Computed values

Crystal  Symmetry  System  Method  Result
La₃ScO  #166  N substitutional on O, 1/7 substitution  r²SCAN  density of electronic states g(E) within roughly 0.4 eV on either side of the Fermi level 0.958 states/eV per atom
La2RhSn4  Amm2  (010) surface, 4.6 Å film  HSE  calculated electronic band gap 0.00 eV
Ta5Nb4Pt  P4/mmm  (110) surface, 9.3 Å film  r²SCAN  density of electronic states g(E) within roughly 0.2 eV on either side of the Fermi level 0.982 states/eV per atom
Sc₆S₅ (1 1 0)  #12  film 10.3 angstroms in thickness  DFT-LDA  electron work function 3.09 eV
RhPd₈  #139  -  HSE  cell volume per atom 14.7 Å^3/atom
Mg₄HfSnO₈  #216  In substitutional on Sn, 1/4 substitution  r²SCAN+D3(BJ)  ΔE_sub 2.62 eV
TiAg₂Al  -  (110) slab, approximately 8 Å thick, with W on the outermost Ti sites  HSE  calculated electronic band gap 0.00 eV
TaRuRh₂  #123  neutral Ru-on-Ta antisite, 32-atom cell, μ_i = μ_i(pure element)  SevenNet-0 (machine-learned potential)  defect formation energy 2.40 eV